Computed values

We ran PBEsol on HSE06 geometries on Al on Sn's site next to Al on Sn's site in rutile SnO2 [P42/mnm] (charge -1, spin 1/2, about Cs symmetry, nucleus: Sn with 6 O at 2.05 to 2.11 Å, 3.55 Å from the atom with the most spin) (remark: the isotropic part lacks core polarization) and found that its isotropic ¹¹⁹Sn hyperfine coupling constant A_iso is 33.4 MHz and its anisotropic part (A∥ − a)/2 of the ¹¹⁹Sn hyperfine interaction is -0.45 MHz.